Simulation summary

| compound | symmetry | case | method | mean atomic volume [Å^3/atom] |
|---|---|---|---|---|
| α-Ge₃N₄ | - | +2% isotropic strain within the (101̄0) plane | PET-OMAD-S (machine-learned potential) | 12.8 |
| TaTiN2 | P-6 | -1.5% biaxial strain in the (0001) plane | PBEsol | 10.4 |
| silver gold scandium oxide (AgAuSc₂O₄) | P6̄m2 | - | MACE-MPA-0 (machine-learned potential) | 14.3 |
| ordered Sn₀.₅Si₀.₅O₂ | P2 | - | PBE | 15.9 |
| K₅NBr₂ | P4/mmm | under an applied pressure of 1 GPa | PBE | 32.2 |
| CoPd₃Ni₂ intermetallic | Amm2 | +2% isotropic strain within the (001) plane | PBE | 13.6 |
| GeVP₃ | Pnma | - | PBE | 18.1 |
| vanadium silver fluoride (V₂AgF₈) | P2₁/c | - | PBE+U | 15.8 |
| CuPt-ordered Ga₀.₅Al₀.₅As | - | - | PBE | 23.8 |
| Ag₂NiSn intermetallic | Pm | +0.75% isotropic strain within the (001) plane | r2SCAN | 16.9 |
| ordered TiS₁.₅Se₀.₅ | P3̄m1 | - | PBE+D3(BJ) | 18.6 |
| ordered Ge₀.₂₅Si₀.₇₅ | Cm | uniaxial strain ε = +1% along [001] | Tersoff (force field) | 22.8 |